{"compound": "isolated slab with 8 metal-atom layers built from bulk ferroelectric Pca21 Hf0.5Zr0.5O2 in the (101) orientation", "system": "polar axis c, Hf and Zr in alternate planes, with 1 × (3 O replaced by 2 N) on each face per 37 Å² cell, faces named by its polarization as cut", "method": "PBEsol on r2SCAN+rVV10 geometries", "remark": "not checked against measurements", "parent bulk phase energy with the monoclinic (P21/c) bulk set to zero [meV per cation]": 55.2}
{"compound": "isolated slab with 8 metal-atom layers built from bulk ferroelectric Pca21 ZrO2 in the (011) orientation", "system": "polar axis c, with 1 × (O replaced by NH) on each face per 38 Å² cell", "method": "one-shot HSE06 on r2SCAN+rVV10 orbitals and geometries", "remark": "not checked against measurements", "parent bulk phase energy with the monoclinic (P21/c) bulk set to zero [meV per cation]": 62.4}